Simulation summary

DFT (PBE) gives Ba2Sr2Hf3ZrO12 (space group P-1) a conduction-band effective mass of 0.58 m₀.

PBE+D3(BJ) gives a nanosheet of monoclinic ordered Hf0.5Ti0.5S2 (space group C2/c) (2-layer slab) (remark: doubtful) a conduction-band effective mass of 0.56 m₀.

GLLB-SC gives a nanosheet of Al8Te4Se3S a conduction-band effective mass of 0.52 m₀.

vdW-DF2 predicts that rhombohedral ordered AlP0.4As0.6 (space group R3m) has a conduction-band effective mass of 0.36 m₀.

r2SCAN+rVV10 predicts that monoclinic WMoSeTe3 (space group P2_1/m) (remark: doubtful) has a conduction-band effective mass of 0.56 m₀.

rev-vdW-DF2 gives 2H-molybdenum ditelluride (space group P6_3/mmc) a conduction-band effective mass of 0.50 m₀.

r2SCAN meta-GGA gives monoclinic HfPtS2Se2 (space group Pm) a conduction-band effective mass of 0.51 m₀.

r2SCAN+D4 predicts that monoclinic BiSbTe3 (space group P2/m) has a conduction-band effective mass of 0.12 m₀.

DFT (PBE) predicts that monoclinic Be4Zn6Se3STe6 (space group Pm) has a conduction-band effective mass of 0.14 m₀.

r2SCAN+D3(BJ) gives a nanosheet of 4H-cadmium iodide (3-layer slab) a conduction-band effective mass of 0.45 m₀.

PBE+D3(BJ) predicts that a nanosheet of rhombohedral CdCl2 (cadmium chloride) (space group R-3m) (1L) has a conduction-band effective mass of 0.47 m₀.

DFT (PBE) predicts that InGaAl2Sb4 (space group I-42m) has a conduction-band effective mass of 0.03 m₀.